DFT results

compound & system & functional & remark & thermochemical onset at 0 K [eV] \\
\hline
H⁻ + CH2Cl⁺ ion-pair channel of gas-phase CH3Cl under electron impact & - & CCSD(T)//ωB97X-D3(BJ) & not checked against measurements & 12.19 \\
gas-phase dissociative ionization e⁻ + tBuF → CH3CF(CH2)CH3⁺ (rearranged) + H + 2 e⁻ & parent molecule: tert-butyl fluoride & ωB97M-V//ωB97X-D3(BJ) & - & 11.21 \\